First-principles data

gas-phase dissociative ionization e⁻ + HfCpMe3 → HfCpMe2⁺ + CH3 + 2 e⁻ by B2GP-PLYP-D3(BJ)//ωB97X-D3(BJ) (remark: not checked against measurements) → thermodynamic threshold energy at 0 K 9.28 eV
gas-phase dissociative electron attachment e⁻ + Ti(OMe) → Ti + OCH3⁻ by ωB97M-V//ωB97X-D3(BJ) (remark: not checked against measurements; a ground state's spin is unsure) → thermodynamic threshold energy at 0 K 2.33 eV
the gas-phase dissociative electron attachment e⁻ + GeOI2 → GeI2 + O⁻ by r²SCAN-D4//ωB97X-D3(BJ) (remark: not checked against measurements) → thermodynamic threshold energy at 0 K 2.19 eV
gas-phase dissociative electron attachment e⁻ + Al(iPr)Cl → AlCl⁻ + iPr by PBE0-D3(BJ)//ωB97X-D3(BJ) (remark: not checked against measurements) → thermodynamic threshold energy at 0 K 0.85 eV
gas-phase dissociative ionization e⁻ + AlCl2(OiPr) → AlCl(OiPr) + Cl⁺ + 2 e⁻ by ωB97M-V//ωB97X-D3(BJ) (remark: not checked against measurements) → thermodynamic threshold energy at 0 K 18.11 eV
ionizing collision of an electron with a free SnF3Br molecule producing SnF3 + Br⁺ + 2e by B2GP-PLYP-D3(BJ)//ωB97X-D3(BJ) (remark: not checked against measurements) → thermodynamic threshold energy at 0 K 14.71 eV
ionizing collision of an electron with a free RuCl3Br molecule producing RuCl2Br + Cl⁺ + 2e by ωB97M-V//ωB97X-D3(BJ) (remark: not checked against measurements; a ground state's spin is unsure) → thermodynamic threshold energy at 0 K 15.36 eV
dissociative ionization of gas-phase AuCl2 by electron impact to give AuCl⁺ + Cl + 2e⁻ by ωB97M-V//ωB97X-D3(BJ) (remark: not checked against measurements) → thermodynamic threshold energy at 0 K 12.63 eV